Simulation summary

r2SCAN+D3(BJ) run on Os3O6BrCl5 [Fmm2] finished: ΔE_f = -0.78 eV/atom
DFT-PBEsol run on SrPdAuAs2 [P4/nmm] finished: ΔE_f = -0.69 eV/atom